[r2SCAN+SOC] monoclinic ordered AlP0.5As0.5 [C2/m], neutral Al-site vacancy (next to 2 Al, 2 As and 4 P), 32-atom cell (remark: doubtful): density of states within about 0.4 eV of the Fermi level = 0.312 states/eV per atom
[HSE12s] tetragonal Sr4Zn [I4/mmm]: density of states within about 0.4 eV of the Fermi level = 0.959 states/eV per atom
[LDA] hexagonal Zr5Sn3C [P63/mcm], neutral Zr-site vacancy (17-fold site), 36-atom cell (remark: doubtful: the average over energy may be far from the value at the Fermi level itself, and can even change the other way): density of states within about 0.4 eV of the Fermi level = 0.596 states/eV per atom
[LDA] trigonal Hf2SnSe4Te2 [P3m1]: density of states within about 0.4 eV of the Fermi level = 0.222 states/eV per atom
[r2SCAN] hexagonal Zr6CoSn2 [P-62m], Na substitutional on Zr (13-fold site), 1 in 18: density of states within about 0.4 eV of the Fermi level = 0.915 states/eV per atom
[LDA] cubic Sc6Ga2N [Fm-3m], Hg substitutional on Ga, 1 in 8: density of states within about 0.4 eV of the Fermi level = 0.833 states/eV per atom
[PBEsol] triclinic TiMo2NbC4 [P-1], neutral antisite Nb on the Mo sublattice, 32-atom cell: density of states within about 0.4 eV of the Fermi level = 0.327 states/eV per atom
[v2-sregTM] Pt2PdGe [Fmmm], neutral Pt vacancy (13-fold site), 32-atom cell: density of states within about 0.4 eV of the Fermi level = 0.389 states/eV per atom
[HSE06] orthorhombic La5Co2Te [Fmmm]: density of states within about 0.4 eV of the Fermi level = 0.747 states/eV per atom
[r2SCAN] Ba6GaSb2 [P31m], neutral Ga-on-Sb antisite, 27-atom cell: density of states within about 0.4 eV of the Fermi level = 0.733 states/eV per atom
[PBEsol] triclinic Ir2Rh3 [P-1] (remark: doubtful: it relaxed to a cell whose proportions differ from the given one's by over 8%): density of states within about 0.4 eV of the Fermi level = 1.133 states/eV per atom
[HSE06] orthorhombic La2TiIr4Ge3 [C222], Co substitutional on Ir (site 1 of 3), 1 in 12: density of states within about 0.4 eV of the Fermi level = 0.469 states/eV per atom
[r2SCAN] tetragonal Sr3CaAg8Al8 [I4mm]: density of states within about 0.4 eV of the Fermi level = 0.485 states/eV per atom, energy of mixing from SrAg2Al2 and CaAg2Al2 in the P4/nmm structure = 0.748 meV/atom
[r2SCAN] tetragonal ZrWO4 [I41/amd], neutral antisite Zr on the W sublattice, 24-atom cell: density of states within about 0.4 eV of the Fermi level = 0.513 states/eV per atom
[r2SCAN+SOC] CsCl-type iron monosilicide (remark: doubtful: the average over energy may be far from the value at the Fermi level itself, and can even change the other way): density of states within about 0.4 eV of the Fermi level = 0.459 states/eV per atom
[LDA] LaYSbBi [R3m]: density of states within about 0.4 eV of the Fermi level = 0.198 states/eV per atom
[PBEsol] famatinite-type Cu3AsSe4, Li substitutional on Cu (site 2 of 2), 1 in 12: density of states within about 0.4 eV of the Fermi level = 0.383 states/eV per atom
[r2SCAN] orthorhombic RaMnN3 [Cmcm], neutral Mn-site vacancy, 30-atom cell: density of states within about 0.4 eV of the Fermi level = 0.351 states/eV per atom
[MGGAC] SrPt4Ga2 [P42/mnm]: density of states within about 0.4 eV of the Fermi level = 0.363 states/eV per atom
[r2SCAN] tetragonal MnPd6Bi [P4/mmm], neutral Bi-site vacancy, 32-atom cell: density of states within about 0.4 eV of the Fermi level = 0.707 states/eV per atom, spin polarisation near the Fermi level = -8.54 %, net spin moment of the cell = 20.66 μB, largest spin moment on one atom = 4.337 μB
[HSE12s] monoclinic Mg2FeCu7In2 [P21], middle pair: density of states within about 0.4 eV of the Fermi level = 0.315 states/eV per atom, spin polarisation near the Fermi level = 2.48 %, net spin moment of the cell = 6.751 μB, largest spin moment on one atom = 3.577 μB
[PBEsol] LaAg3In2 [P63/mmc]: density of states within about 0.4 eV of the Fermi level = 0.387 states/eV per atom
[PBEsol] tetragonal MnFe3Co3Pt [P4mm], neutral antisite Co on the Fe sublattice (next to 2 Co, 6 Fe, 2 Mn and 2 Pt), 32-atom cell (remark: not the ground state): density of states within about 0.4 eV of the Fermi level = 1.269 states/eV per atom, spin polarisation near the Fermi level = -6.82 %, net spin moment of the cell = 60.51 μB, largest spin moment on one atom = 2.960 μB
[HSE06] tetragonal SrPd2SiAs [I4mm], neutral Pd self-interstitial, 25-atom cell: density of states within about 0.4 eV of the Fermi level = 0.345 states/eV per atom
[OFR2] Pt6Ge3Si [C2/m], Pd substituting for Pt (next to 3 Ge, 5 Pt and 2 Si), 1 in 18: density of states within about 0.4 eV of the Fermi level = 0.354 states/eV per atom
[PBEsol] cubic trimanganese silicide [Fm-3m], Bi substitutional on Si, 25% Bi (remark: doubtful): density of states within about 0.4 eV of the Fermi level = 0.863 states/eV per atom, spin polarisation near the Fermi level = 67.85 %, net spin moment of the cell = 5.135 μB, largest spin moment on one atom = 2.581 μB
[PBEsol] Ag3Sn4 [P-1], Au substituting for Ag (10-fold site), 1 in 15: density of states within about 0.4 eV of the Fermi level = 0.371 states/eV per atom
[rev-vdW-DF2] hexagonal Ta2WMoSe8 [P-6m2], neutral Ta-site vacancy, 36-atom cell: density of states within about 0.4 eV of the Fermi level = 0.369 states/eV per atom
[PBEsol] Pt2SnSi2 [P63/mmc]: density of states within about 0.4 eV of the Fermi level = 0.304 states/eV per atom
[r2SCAN+rVV10] trigonal VCo2NiSi5 [P3m1], Ge substitutional on Si (site 1 of 5), 1 in 20: density of states within about 0.4 eV of the Fermi level = 0.261 states/eV per atom
[vdW-DF2] cubic chromium disulfide [Pa-3]: density of states within about 0.4 eV of the Fermi level = 0.252 states/eV per atom, spin polarisation near the Fermi level = -24.97 %, largest spin moment on one atom = 2.446 μB
[v2-sregTM] tetragonal CuGa5 [I4/mcm], Co substitutional on Cu, 1 in 4: density of states within about 0.4 eV of the Fermi level = 0.258 states/eV per atom